Calculations on SnO2 (P3221) with DFT-PBEsol yield a ΔH_f of -1.38 eV atom⁻¹. Experimentally, SnO2 (tetragonal, P42/mnm) has a formation enthalpy of -580.7 kJ/mol (298 K).
With PBE+D2, we obtain for a 2D sheet of 3R-molybdenum disulphide (R3m, no. 160) (thickness 1 layer) (remark: doubtful: it includes the strain energy of another functional's geometry) a ΔH_f of -0.86 eV atom⁻¹.
With DFT-PBEsol, we obtain for Sc3InGa2N6 (P2/m, no. 10) a ΔH_f of -1.02 eV atom⁻¹.
Calculations on Al4Hf2C5 (R-3m, no. 166) with PET-MAD-S 1.6 (machine-learned potential) yield a ΔH_f of -0.57 eV atom⁻¹.
Calculations on Sn4S6TeSe (Pm, no. 6) with PET-OMAD-S (machine-learned potential) (remark: doubtful: it includes the strain energy of another functional's geometry) yield a ΔH_f of -0.36 eV atom⁻¹.
Calculations on ZrWO5 (Cc, no. 9) with DFT-PBE (remark: doubtful: it includes the strain energy of another functional's geometry) yield a ΔH_f of -2.58 eV atom⁻¹.
Calculations on a sheet of InGaSe2 (R3m) (1 layer) with DFT (LDA) (remark: doubtful: it includes the strain energy of another functional's geometry) yield a ΔH_f of -0.44 eV atom⁻¹.
Calculations on In5Al3P2Sb6 (Pm, no. 6) with DFT-PBEsol yield a ΔH_f of -0.11 eV atom⁻¹.